Simulation summary

CsKBiF6 (P3m1) / AM05 (remark: doubtful: the cell and its end members may not have kept one structure) / alloy formation enthalpy from the P-3m1 parent compounds Cs2BiF6 and K2BiF6 10.17 meV/atom